First-principles data

formula  space group  functional  result
SnCuAg2  I-4m2, No. 119  DFT (r2SCAN)  lowest zone-centre optic mode frequency (negative when imaginary) 83.38 cm⁻¹
rock-salt scandium phosphide  -  DFT-PBEsol  VRH Poisson's ratio 0.236; polycrystalline longitudinal sound velocity 7.440 km/s; polycrystalline shear wave velocity 4.373 km/s; Debye temperature Θ_D from the average sound velocity 550.0 K